Calculated properties

- Ce3Ga3Ge2O10S3 [No. 190]: DFT (PBEsol) average volume per atom 15.3 Å^3/atom
- alpha-CuN3: r²SCAN-L average volume per atom 13.4 Å^3/atom